Computed values

r2SCAN+rVV10 gives the reaction HfCp(NMe2)3 → C11H22HfN3* + H* (by C-H scission; HfCp(NMe2)3 = (cyclopentadienyl)tris(dimethylamido)hafnium) at a full inhibitor layer of trichloro(propyl)silane (bound by Si(nPr)Cl3 → SiC3H7* + 3 Cl*; 1.3 per nm²), less one molecule per cell, on clean (110) surface of tungsten (1.48 nm² supercell) (remark: an unconfirmed saddle; the inhibitors move aside, over an unknown barrier) a Bader charge of the reacting W atom at the transition state of 0.20 e, a Bader charge of the reacting C atom at the transition state of 0.12 e and a Bader charge of the reacting H atom at the transition state of -0.17 e.